First-principles data

When the complex formed by Si-site B and Si-site Ga in 4H-carborundum (P63mc) (4H polytype, charge -1, spin 1/2, on the hexagonal site of Si and the hexagonal site of Si, about C1 symmetry, nucleus: Si with 4 C at 1.88 to 1.90 Å, 1.89 Å from the atom with the most spin) is calculated with r2SCAN on HSE06 geometries (remark: the isotropic part lacks core polarization), the isotropic ²⁹Si hyperfine coupling a is 18.9 MHz and the axial ²⁹Si hyperfine coupling b (A∥ = a + 2b) is 0.34 MHz.

We ran HSE on Ge on Si's site next to S on Si's site in diamond cubic Si (Fd-3m) (charge +1, spin 1/2, about C3v symmetry, nucleus: Si with 4 Si at 2.35 to 2.36 Å, 3.65 Å from the atom with the most spin, mean of 3 alike) (remark: the isotropic part lacks core polarization) and found that its isotropic ²⁹Si hyperfine coupling a is -25.9 MHz and its axial ²⁹Si hyperfine coupling b (A∥ = a + 2b) is -1.76 MHz.